According to HSE06, scandium replacing zirconium in monoclinic ZrO2 [#14] (charge +1, spin 1, about C1 symmetry, nucleus: O with 3 Zr at 2.05 to 2.22 Å, 4.08 Å from the atom with the most spin) (remark: a lower, rearranged state exists) has a smallest-magnitude principal value of the ¹⁷O hyperfine tensor of -0.93 MHz, a ¹⁷O principal hyperfine coupling constant (middle by magnitude) of -1.27 MHz, a ¹⁷O A-tensor eigenvalue of largest magnitude of -25.7 MHz and a core-polarisation term of the isotropic ¹⁷O HFCC of 6.93 MHz.
At the HSE06 level, zirconium replacing hafnium next to carbon replacing oxygen in ferroelectric orthorhombic HfO2 (charge -1, spin 1/2, on the O site with 4 Hf at a mean 2.18 Å, about C1 symmetry, nucleus: O with 3 Hf at 2.14 to 2.22 Å and 1 Zr at 2.27 Å, 2.53 Å from the atom with the most spin) (remark: this charge is never the stable one; the electron may be partly the host's own) shows a smallest-magnitude principal value of the ¹⁷O hyperfine tensor of -16.2 MHz, a ¹⁷O principal hyperfine coupling constant (middle by magnitude) of -16.3 MHz, a ¹⁷O A-tensor eigenvalue of largest magnitude of -42.8 MHz and a core-polarisation term of the isotropic ¹⁷O HFCC of 6.78 MHz.